First-principles data

single W adatom on Al(111) with 0.25 ML Mn substituted into the top layer / r2SCAN+rVV10 (remark: not checked against measurements; the adatom is metastable, as it's lower once it enters or rearranges the surface; the adatom is partly embedded, or the surface buckles under it; the added element's arrangement is assumed) / activation energy for adatom exchange with a surface atom 0.343 eV
single Ru adatom on Ta(110) with 0.25 ML Cu substituted into the top layer / RPBE (remark: not checked against measurements; the added element's arrangement is assumed) / activation energy for adatom exchange with a surface atom 0.827 eV